Computed values

When Y2GeMoO8 (I-4) is calculated with AM05, the atomic volume is 11.8 Å³ per atom.
When HgZn3Se2Te2 (P3m1) (-1.5% uniaxial strain along [11-20]) is calculated with Stillinger-Weber (force field), the elastic strain energy is 1.377 meV atom⁻¹ and the axial stress under uniaxial loading (tensile positive) is -1.135 GPa.